Crystal & Space group & Case & Method & Result & observed \\
\hline
Y$_{5}$PdTe$_{4}$ & - & slab model of the (110) surface, about 13 Å thick (on the ordered crystal's own axes) & GGA-PBEsol & a-axis length 6.063 Å; lattice constant b 13.44 Å; average nearest-neighbor distance 2.866 Å; vertical height h between the lowest and highest atoms 12.36 Å & - \\
hexagonal Ba$_{5}$Al$_{5}$Si & P$\bar{6}$m2, No. 187 & Ba-site La ($\mathrm{La_{Ba}}$) (5-fold site), 1 in 15 & r²SCAN & a-axis length 5.972 Å; cell parameter along the c axis 11.03 Å; mean dopant-site bond length (CN = 5) 3.288 Å; relative change in volume per atom -1.558 % & - \\
cubic FeCoPt$_{6}$ & Fm$\bar{3}$m, No. 225 & - & r²SCAN & a-axis length 7.758 Å; density ρ 18.28 g/cm3; average nearest-neighbor distance 2.743 Å; mean interatomic distance between platinum and its 12 nearest neighbouring atoms 2.743 Å & - \\
trigonal NaLiBe$_{2}$As$_{2}$ & P$\bar{3}$m1, No. 164 & - & HSE & a-axis length 3.783 Å; cell parameter along the c axis 8.224 Å; density ρ 3.222 g/cm3; average nearest-neighbor distance 2.450 Å; min. internuclear distance 2.186 Å & - \\
trigonal CsNaCd$_{2}$Sb$_{2}$ & P$\bar{3}$m1, No. 164 & Sb-site As ($\mathrm{As_{Sb}}$), 1 in 8 & r²SCAN & a-axis length 4.834 Å; mean dopant-site bond length (CN = 3) 2.747 Å; relative change in volume per atom -1.449 % & - \\
tetragonal Cr$_{5}$B$_{2}$Ge & I4/mcm, No. 140 & - & r²SCAN & a-axis length 5.590 Å; cell parameter along the c axis 10.49 Å & - \\
monoclinic HfTiPt$_{2}$S$_{8}$ & P2/m, No. 10 & - & HSE06+D3 & a-axis length 8.169 Å; lattice constant b 3.523 Å; cell parameter along the c axis 8.407 Å; density ρ 5.991 g/cm3; average nearest-neighbor distance 2.405 Å; mean interatomic distance between titanium and its 6 nearest neighbouring atoms 2.427 Å & - \\
hexagonal Sc$_{4}$P$_{3}$Te & P6$_{3}$/mmc, No. 194 & P-site S ($\mathrm{S_{P}}$) (site 1 of 2), 1 in 18 & r²SCAN & a-axis length 3.840 Å; cell parameter along the c axis 25.33 Å; mean dopant-site bond length (CN = 6) 2.684 Å; relative change in volume per atom -0.263 % & - \\
tetragonal MgSc$_{4}$Al$_{5}$ & P4/mmm, No. 123 & - & r²SCAN & a-axis length 3.190 Å; cell parameter along the c axis 18.79 Å; density ρ 2.944 g/cm3; average nearest-neighbor distance 2.928 Å; min. internuclear distance 2.882 Å & - \\
rhombohedral Sc$_{3}$Rh$_{4}$Ga & R$\bar{3}$m, No. 166 & Rh-site Cu ($\mathrm{Cu_{Rh}}$) (8-fold site), 1 in 16 & r²SCAN & a-axis length 4.453 Å; cell parameter along the c axis 21.90 Å; mean dopant-site bond length (CN = 8) 2.708 Å; relative change in volume per atom 0.089 % & - \\
rhombohedral BaCo$_{2}$P$_{2}$O$_{8}$ & R$\bar{3}$, No. 148 & - & r²SCAN & a-axis length 4.834 Å; cell parameter along the c axis 23.38 Å & a = 4.85, c = 23.1 Å (4.2 K) \\
monoclinic YAu$_{4}$ & C2/m, No. 12 & Au-site Cd ($\mathrm{Cd_{Au}}$), 1 in 24 & r²SCAN & a-axis length 9.559 Å; lattice constant b 4.226 Å; cell parameter along the c axis 6.715 Å; mean dopant-site bond length (CN = 12) 3.017 Å; relative change in volume per atom 0.508 % & - \\